{"formula": "a 4-atom Mo cluster on α-cristobalite SiO2(101) with 4.9 F per nm²", "case": "unreacted with the surface", "xc": "HSE06+D3(BJ)//r2SCAN+rVV10", "remark": "the same calculation in r2SCAN+rVV10 missed its lab check; rests on an intact structure that is metastable against reacting with the surface; the flat form isn't level", "energy of the heaped or upright form less the flat-lying form [eV]": -0.66}
{"formula": "gaseous Sb(NHtBu)3", "xc": "PBE0-D3(BJ)", "magnitude of the dipole moment [D]": 1.16, "highest occupied molecular orbital eigenvalue, ε_HOMO [eV]": -6.10, "calculated frontier orbital energy gap [eV]": 5.81, "zero point energy [kJ mol⁻¹]": 1085.5, "molar entropy under standard conditions of pressure, 298 K [J/(mol K)]": 649, "harmonic wavenumber of the strongest infrared band [cm^-1]": 3115}
{"formula": "SiC", "sg": "F-43m", "case": "coherent twin boundary on (111), a rotation twin, repeated every 35 Å", "xc": "HSE06 on r2SCAN geometries", "remark": "not checked against measurements", "calculated bandgap of the fault-free crystal [eV]": 2.226}
{"formula": "gaseous PPhCl2", "case": "name: dichloro(phenyl)phosphine", "xc": "ωB97M-V//ωB97X-D3(BJ)", "P 3p AO contribution to the excess-electron MO (optimized anion) [%]": 71, "Cl 3p AO contribution to the excess-electron MO (optimized anion) [%]": 18, "C 2p AO contribution to the excess-electron MO (optimized anion) [%]": 9, "RMS radius of the excess-electron orbital in the relaxed anion [Å]": 2.0}